Simulation summary

[HSE06] hexagonal ScSH(11-20) (P-6m2), 3.5 Å film: z_max − z_min of the slab's atomic positions = 2.474 angstrom, smallest interatomic separation = 1.959 angstrom
[PBEsol] trigonal PtCo(10-10) (P-3m1), 6.9 Å film (remark: doubtful: the cells may differ in a second way, such as a distortion that only some of them made, so their differences needn't come from the stated change): average nearest-neighbor distance ⟨d_NN⟩ = 2.465 angstrom, z_max − z_min of the slab's atomic positions = 4.950 angstrom, smallest interatomic separation = 2.352 angstrom